Pd2In3 (space group P-3m1), -2.4% biaxial strain in the (0001) plane by HSE06 -> lowest optical-branch frequency at the BZ center (negative for an imaginary mode) 94.04 1/cm
monoclinic Cd2Hg3STe4 (space group Cm), uniaxially strained by -0.8% along [010] by PET-MAD-S 1.6+D3(BJ) (machine-learned potential) -> lowest optical-branch frequency at the BZ center (negative for an imaginary mode) 18.06 1/cm